Relaxed structures from a DFT study of the reaction O-H* + Ta(NMe2)5 → O-Ta(NMe2)4* + HNMe2 (first ligand exchange) on hydroxylated hexagonal La2O3(0001), with 10.0 OH per nm²

They can include metastable forms and reference structures, such as a clean host or a free molecule. Learned potentials proposed many of the starting structures, and made any amorphous part.

A slab (C8H35La36N4O60Ta), relaxed in r2SCAN+rVV10 with the first 45 atoms held:
144
Lattice="11.7859 0 0 -5.893 10.2069 0 0 0 32.5" pbc="T T F"
O 1.963 1.134 6
O 5.891 1.134 6
O 9.82 1.134 6
O -0.001 4.536 6
O 3.927 4.536 6
O 7.856 4.536 6
O -1.966 7.938 6
O 1.963 7.938 6
O 5.891 7.938 6
La -0.001 2.267 6.603
La 3.928 2.267 6.603
La 7.856 2.267 6.603
La -1.965 5.67 6.603
La 1.963 5.67 6.603
La 5.892 5.67 6.603
La -3.93 9.072 6.603
La -0.001 9.072 6.603
La 3.928 9.072 6.603
O 3.926 0 8.106
O 7.855 0 8.106
O 11.784 0 8.106
O 1.962 3.402 8.106
O 5.891 3.402 8.106
O 9.82 3.402 8.106
O -0.002 6.805 8.106
O 3.926 6.805 8.106
O 7.855 6.805 8.106
La 1.96 1.131 9.585
La 5.888 1.131 9.585
La 9.817 1.131 9.585
La -0.005 4.533 9.585
La 3.924 4.533 9.585
La 7.853 4.533 9.585
La -1.969 7.936 9.585
La 1.96 7.936 9.585
La 5.888 7.936 9.585
O -0.004 2.265 10.241
O 3.924 2.265 10.241
O 7.853 2.265 10.241
O -1.968 5.668 10.241
O 1.96 5.668 10.241
O 5.889 5.668 10.241
O -3.933 9.07 10.241
O -0.004 9.07 10.241
O 3.924 9.07 10.241
O 5.869 1.046 12.02
O 9.871 1.181 12.035
O 5.889 7.933 11.955
O 1.901 1.176 12.068
O 3.962 4.563 12.09
O 7.77 4.574 12.082
O -1.916 7.876 12.11
O 1.943 7.9 12.134
O 0.036 4.567 12.305
La -0.005 9.06 12.648
La 3.916 2.227 12.703
La 7.84 2.23 12.672
La -2.058 5.626 12.746
La 5.874 5.779 12.742
La -3.961 9.071 12.734
La 4 9.113 12.731
La -0.03 2.239 12.788
La 2.087 5.66 12.809
O 5.863 2.774 14.234
O 6.062 9.893 14.196
O 9.206 3.255 14.299
O -4.053 7.079 14.256
O 4.031 7.327 14.268
O 3.686 0.109 14.437
O 8.069 0.281 14.411
O 2.691 3.135 14.52
H 5.824 3.664 14.68
O 0.077 8.611 14.98
O -1.639 5.858 15.105
O 1.84 5.742 15.234
O -0.088 2.392 15.289
O 5.778 5.171 15.261
La 5.935 0.728 15.674
La 1.891 1.237 15.689
La 5.907 7.776 15.733
La 9.614 1.448 15.848
La 8.048 4.726 15.758
La -2.007 7.998 15.916
La 2.147 7.98 15.876
La 3.71 4.495 16.164
La 0.016 4.624 16.157
O 7.361 2.496 16.635
O 4.362 9.449 16.629
O -4.11 9.287 16.783
O 3.917 6.728 17.163
O -1.974 3.645 17.325
O 7.939 6.579 17.272
O 0.034 6.933 17.311
O 3.683 2.003 17.394
O 1.761 9.981 17.351
H 3.954 9.361 17.498
O -1.184 9.764 17.456
H 0.058 1.745 17.634
H 7.521 2.365 17.575
O 1.734 3.57 17.554
H 4.117 1.183 17.723
H -3.918 9.218 17.724
H -0.498 9.283 17.933
H 6.089 4.581 18.067
H 3.942 6.721 18.123
H 7.927 6.648 18.23
H -2.09 3.644 18.279
H 0.069 6.917 18.272
H 1.466 10.079 18.261
H -0.014 0.134 18.396
H 5.628 2.885 18.364
C -0.012 1.216 18.59
C 5.627 3.883 18.793
H 10.776 1.462 19.006
Ta 2.604 2.951 19.141
N 4.277 4.291 19.129
H 0.118 4.587 19.258
H 5.086 6.225 19.434
N 1.046 1.622 19.471
H 6.295 3.885 19.67
H -3.076 10.057 19.683
C 4.375 5.519 19.896
H 3.4 5.996 20.002
H -1.352 9.922 20.046
N 3.711 1.64 20.314
C 0.45 4.752 20.284
C 3.602 0.197 20.354
N 1.776 4.218 20.484
H 0.413 5.835 20.49
H 0.64 0.04 20.832
C 0.743 1.137 20.803
H 5.772 1.586 20.83
H 4.769 5.343 20.91
H -0.285 4.277 20.955
H -0.214 1.552 21.156
C 4.816 2.022 21.168
H 4.939 3.102 21.211
H -2.517 10.049 21.372
H 1.521 1.425 21.508
C 2.206 4.424 21.847
H 3.185 3.98 22.023
H 2.265 5.493 22.106
H 4.657 1.66 22.196
H 1.502 3.962 22.558

A slab (C8H35La36N4O60Ta), relaxed in r2SCAN+rVV10 with the first 45 atoms held:
144
Lattice="11.7859 0 0 -5.893 10.2069 0 0 0 32.5" pbc="T T F"
O 1.963 1.134 6
O 5.892 1.134 6
O 9.82 1.134 6
O -0.001 4.536 6
O 3.927 4.536 6
O 7.856 4.536 6
O -1.966 7.938 6
O 1.963 7.938 6
O 5.892 7.938 6
La -0.001 2.267 6.603
La 3.928 2.267 6.603
La 7.856 2.267 6.603
La -1.965 5.67 6.603
La 1.963 5.67 6.603
La 5.892 5.67 6.603
La -3.93 9.072 6.603
La -0.001 9.072 6.603
La 3.928 9.072 6.603
O 3.926 0 8.106
O 7.855 0 8.106
O 11.784 0 8.106
O 1.962 3.402 8.106
O 5.891 3.402 8.106
O 9.82 3.402 8.106
O -0.002 6.805 8.106
O 3.926 6.805 8.106
O 7.855 6.805 8.106
La 1.96 1.131 9.585
La 5.888 1.131 9.585
La 9.817 1.131 9.585
La -0.005 4.533 9.585
La 3.924 4.533 9.585
La 7.853 4.533 9.585
La -1.969 7.936 9.585
La 1.96 7.936 9.585
La 5.888 7.936 9.585
O -0.004 2.265 10.241
O 3.924 2.265 10.241
O 7.853 2.265 10.241
O -1.968 5.668 10.241
O 1.96 5.668 10.241
O 5.889 5.668 10.241
O -3.933 9.07 10.241
O -0.004 9.07 10.241
O 3.924 9.07 10.241
O 5.876 1.047 12.009
O 1.895 1.161 12.043
O 9.891 1.176 12.035
O 5.879 7.937 11.961
O 3.968 4.568 12.102
O 7.776 4.569 12.085
O -1.9 7.883 12.117
O 1.937 7.908 12.131
O 0.004 4.558 12.266
La 3.901 2.219 12.679
La 7.86 2.216 12.681
La -2.061 5.634 12.734
La 5.887 5.784 12.723
La -3.957 9.069 12.739
La 0.004 9.079 12.67
La 3.988 9.118 12.749
La -0.009 2.241 12.811
La 2.042 5.646 12.758
O 5.859 2.753 14.213
O 6.073 9.88 14.22
O 2.462 3.19 14.331
O 9.241 3.26 14.304
O -4.044 7.096 14.26
O 3.66 0.122 14.414
O 8.133 0.26 14.385
O 4 7.355 14.361
H 5.842 3.641 14.661
O 0.051 8.699 15.047
O 1.729 5.827 15.147
O -1.657 5.891 15.106
O 5.785 5.18 15.183
O -0.106 2.321 15.377
La 1.907 1.244 15.687
La 8.039 4.746 15.723
La 5.919 7.808 15.75
La 5.88 0.803 15.77
La 9.589 1.418 15.886
La 3.654 4.567 15.899
La -1.977 8 15.933
La 2.119 8.005 15.916
La -0.014 4.596 16.117
O 4.082 2.21 16.7
O 7.34 2.594 16.668
O -4.015 9.279 16.773
O 4.497 9.506 16.825
O 3.893 6.647 17.25
O 7.767 6.552 17.255
O 0.004 6.874 17.279
O 1.786 10.094 17.281
O -1.958 3.637 17.36
O 1.832 3.712 17.454
H 7.605 2.48 17.585
H 3.997 2.112 17.657
H -3.883 9.2 17.73
H 4.031 9.376 17.658
O -1.182 9.711 17.773
H 3.9 6.667 18.211
H 7.631 6.683 18.196
H -0.06 7.055 18.22
H 1.409 10.158 18.169
H -2.136 3.755 18.297
H 1.94 3.564 18.396
H 2.216 1.418 18.543
H 0.737 0.438 18.72
H 6.086 2.157 18.77
H -2.317 7.046 18.807
H 4.994 3.516 19.07
C 1.629 0.821 19.243
H 1.159 8.217 19.261
C 5.458 2.624 19.527
Ta -1.386 9.891 19.573
N -3.464 9.952 19.803
H -1.468 6.004 19.947
C -2.108 6.897 19.865
H 2.488 9.166 19.936
H 1.263 1.514 20.018
N 4.452 1.695 20.001
C 1.456 8.825 20.116
H 6.11 2.988 20.335
H 6.621 8.791 20.3
N 0.563 9.958 20.3
H -3.062 6.648 20.363
N -1.457 8.049 20.439
H 3.16 3.211 20.717
C -4.278 9.246 20.773
H 1.483 8.175 21.004
H 7.929 1.053 21.099
C 3.688 2.308 21.066
H -3.71 8.462 21.266
C 6.977 0.571 21.374
H 2.951 1.614 21.469
H -4.661 9.925 21.552
H 6.269 1.346 21.659
C -1.105 7.799 21.82
H 4.338 2.633 21.895
H -0.482 6.898 21.916
H -0.554 8.643 22.239
H 1.294 10.173 22.272
H -1.996 7.634 22.449

A slab (C8H35La36N4O60Ta), relaxed in r2SCAN+rVV10 with the first 45 atoms held:
144
Lattice="11.7859 0 0 -5.893 10.2069 0 0 0 32.5" pbc="T T F"
O 1.963 1.134 6
O 5.892 1.134 6
O 9.82 1.134 6
O -0.001 4.536 6
O 3.927 4.536 6
O 7.856 4.536 6
O -1.966 7.938 6
O 1.963 7.938 6
O 5.892 7.938 6
La -0.001 2.267 6.603
La 3.928 2.267 6.603
La 7.856 2.267 6.603
La -1.965 5.67 6.603
La 1.963 5.67 6.603
La 5.892 5.67 6.603
La -3.93 9.072 6.603
La -0.001 9.072 6.603
La 3.928 9.072 6.603
O 3.927 0 8.106
O 7.855 0 8.106
O 11.784 0 8.106
O 1.962 3.403 8.106
O 5.891 3.402 8.106
O 9.82 3.403 8.106
O -0.002 6.805 8.106
O 3.927 6.805 8.106
O 7.855 6.805 8.106
La 1.96 1.131 9.585
La 5.888 1.131 9.585
La 9.817 1.131 9.585
La -0.005 4.533 9.585
La 3.924 4.533 9.585
La 7.853 4.533 9.585
La -1.969 7.936 9.585
La 1.96 7.936 9.585
La 5.888 7.936 9.585
O -0.004 2.265 10.241
O 3.924 2.265 10.241
O 7.853 2.265 10.241
O -1.968 5.668 10.241
O 1.96 5.668 10.241
O 5.889 5.668 10.241
O -3.933 9.07 10.241
O -0.004 9.07 10.241
O 3.924 9.07 10.241
O 5.894 1.037 12.014
O 9.885 1.162 12.047
O 5.888 7.935 11.967
O 1.889 1.17 12.05
O 3.992 4.575 12.078
O 7.803 4.58 12.094
O -1.942 7.898 12.12
O 1.919 7.889 12.127
O -0.013 4.57 12.25
La 3.92 2.224 12.672
La 7.865 2.224 12.668
La 2.048 5.629 12.744
La 5.892 5.779 12.73
La -0.009 9.061 12.658
La -0.006 2.255 12.793
La -2.056 5.648 12.77
La -3.986 9.097 12.759
La 3.969 9.088 12.755
O 5.902 2.793 14.153
O 5.84 9.867 14.239
O 9.262 3.23 14.306
O 2.558 3.26 14.308
O 4.023 7.198 14.336
O -4.054 7.258 14.326
O 3.655 0.226 14.437
O 8.135 0.171 14.431
H 5.886 3.646 14.654
O -0.03 8.665 15.006
O 1.67 5.849 15.114
O 5.896 5.189 15.217
O -1.741 5.858 15.176
O 0.033 2.383 15.313
La 5.895 0.786 15.707
La 9.786 1.369 15.739
La 5.898 7.839 15.738
La 2.077 1.423 15.792
La 8.07 4.627 15.847
La 3.704 4.705 15.815
La 2.018 7.986 15.916
La -2.039 8.014 16.009
La -0.011 4.65 16.195
O 4.296 2.416 16.615
O 7.562 2.315 16.653
O -4.194 9.427 16.816
O 4.111 9.445 16.901
O 7.787 6.607 17.233
O 0.047 6.888 17.248
O 3.87 6.662 17.295
O -1.845 3.56 17.357
O 1.896 3.605 17.367
H 7.223 2.204 17.56
H 4.372 2.315 17.57
O -1.212 9.846 17.62
O 1.28 9.747 17.656
H 4.148 8.997 17.751
H -4.06 9.323 17.763
H 2.151 10.048 17.938
H -0.035 7.27 18.146
H 9.568 3.337 18.213
H 3.828 6.555 18.249
H 7.771 6.651 18.192
H 2.114 3.509 18.297
H 2.872 1.019 18.695
H -2.587 8.172 18.988
H 5.574 3.819 19.063
H -2.037 6.484 19.185
H 2.649 8.298 19.185
Ta -0.237 9.943 19.237
N 6.241 1.822 19.333
H 7.817 3.237 19.264
H 4.293 2.644 19.422
H 8.332 1.541 19.478
C 5.329 2.905 19.638
C -2.02 7.493 19.629
C 7.561 2.27 19.738
C 2.76 0.812 19.762
N -0.662 7.97 19.801
H 1.897 0.132 19.887
H 3.586 9.598 19.973
C 2.723 8.911 20.087
H 0.05 6.027 20.221
N 3.965 0.232 20.283
H 2.477 1.753 20.268
N 1.492 9.605 20.332
H -2.554 7.434 20.591
H 5.362 3.19 20.704
C 0.03 7.038 20.664
H 7.627 2.451 20.823
H 1.053 7.355 20.838
H 2.992 8.234 20.915
H -0.47 6.939 21.642
C -2.074 10.139 21.691
C 1.427 10.078 21.696
H 6.476 0.555 21.835
H -3.041 9.653 21.892
H 8.227 0.428 21.979
H -1.29 9.458 22.029
H 3.86 0.835 22.322
H 1.312 9.255 22.423

A slab (C8H35La36N4O60Ta), relaxed in r2SCAN+rVV10 with the first 45 atoms held:
144
Lattice="11.7859 0 0 -5.893 10.2069 0 0 0 32.5" pbc="T T F"
O 1.963 1.134 6
O 5.892 1.134 6
O 9.82 1.134 6
O -0.001 4.536 6
O 3.927 4.536 6
O 7.856 4.536 6
O -1.966 7.938 6
O 1.963 7.938 6
O 5.892 7.938 6
La -0.001 2.267 6.603
La 3.928 2.267 6.603
La 7.856 2.267 6.603
La -1.965 5.67 6.603
La 1.963 5.67 6.603
La 5.892 5.67 6.603
La -3.93 9.072 6.603
La -0.001 9.072 6.603
La 3.928 9.072 6.603
O 3.927 0 8.106
O 7.855 0 8.106
O 11.784 0 8.106
O 1.962 3.403 8.106
O 5.891 3.402 8.106
O 9.82 3.403 8.106
O -0.002 6.805 8.106
O 3.927 6.805 8.106
O 7.855 6.805 8.106
La 1.96 1.131 9.585
La 5.888 1.131 9.585
La 9.817 1.131 9.585
La -0.005 4.533 9.585
La 3.924 4.533 9.585
La 7.853 4.533 9.585
La -1.969 7.936 9.585
La 1.96 7.936 9.585
La 5.888 7.936 9.585
O -0.004 2.265 10.241
O 3.924 2.265 10.241
O 7.853 2.265 10.241
O -1.968 5.668 10.241
O 1.96 5.668 10.241
O 5.889 5.668 10.241
O -3.933 9.07 10.241
O -0.004 9.07 10.241
O 3.924 9.07 10.241
O 5.881 1.048 12.008
O 1.891 1.163 12.043
O 5.874 7.946 11.96
O 9.896 1.176 12.053
O 7.768 4.539 12.067
O 3.98 4.564 12.105
O -1.889 7.885 12.127
O 1.946 7.912 12.145
O -0.014 4.561 12.247
La 3.904 2.221 12.674
La 7.856 2.208 12.709
La -2.095 5.634 12.742
La 2.034 5.626 12.741
La 5.903 5.785 12.73
La -3.95 9.063 12.731
La 0.007 9.086 12.674
La 3.979 9.111 12.748
La 0.004 2.269 12.791
O -4.042 7.071 14.183
O 5.835 2.688 14.256
O 2.411 3.232 14.261
O 4.05 7.313 14.349
O -5.624 9.796 14.335
O 3.613 0.112 14.419
O 8.228 0.19 14.43
O 9.141 3.267 14.381
H 5.873 3.568 14.707
O -1.645 5.875 15.082
O 1.708 5.862 15.11
O 0.043 8.762 15.05
O 5.832 5.163 15.217
O -0.14 2.317 15.323
La 1.907 1.292 15.655
La 5.911 7.799 15.722
La 3.653 4.602 15.847
La 8.052 4.756 15.842
La 5.78 0.813 15.903
La 9.573 1.42 15.937
La -2.002 7.998 15.863
La 2.092 8.02 15.877
La -0.007 4.602 16.105
O 4.069 2.312 16.65
O 7.342 2.553 16.744
O 4.639 9.564 16.949
O -3.877 6.81 17.083
O 3.88 6.693 17.202
O -0.007 6.906 17.222
O 1.745 10.007 17.349
O -1.926 3.658 17.388
O 1.817 3.685 17.362
O -4.292 9.764 17.399
H 3.829 2.145 17.599
O -1.773 9.712 17.62
H -5.233 9.795 17.646
H 7.445 2.429 17.694
H 4.128 9.312 17.726
H -3.791 7.249 17.967
H 2.129 3.363 18.213
H 3.95 6.684 18.161
H -0.049 7.015 18.176
H -2.038 3.714 18.341
H 1.579 9.979 18.296
H 0.549 1.739 18.379
H 5.639 1.076 18.762
H -0.001 8.825 18.956
H 5.481 2.816 19.116
Ta -2.916 9.866 19.118
H 6.317 6.77 19.172
H 11.052 0.89 19.266
H 6.018 8.523 19.257
C 0.259 1.369 19.364
N 3.708 1.673 19.362
C 5.156 1.806 19.415
N -3.767 7.961 19.616
H -3.33 5.896 19.746
C 6.589 7.704 19.695
N 1.232 0.463 19.918
H 0.102 2.26 19.997
H 3.515 3.682 19.999
C -0.124 8.812 20.039
C -3.08 6.848 20.245
H -2 6.978 20.194
H 2.083 2.666 20.273
C 3.169 2.67 20.27
H 5.537 1.62 20.431
H 0.041 7.78 20.402
N -1.426 9.313 20.386
H 0.677 9.42 20.497
H 6.256 7.584 20.738
C 0.864 0.146 21.281
H 3.501 2.506 21.31
H -3.364 6.728 21.304
H 5.691 10.081 21.353
H -4.458 9.504 21.659
C -1.598 9.348 21.822
H 1.022 0.997 21.965
H -2.508 9.88 22.104
H -1.644 8.34 22.266
H -0.759 9.873 22.301
